Simulation summary

2H-molybdenum(IV) selenide in P6_3/mmc, molybdenum-site tin / r²SCAN+rVV10 (remark: the spin is unsure) / m_loc(Sn), q = -1, PAW-sphere projection 0.01 μB
2H-moly disulfide in P6_3/mmc, sulfur-site tin / r²SCAN+rVV10 (remark: the spin is unsure) / m_loc(Sn), q = -1, PAW-sphere projection 0.10 μB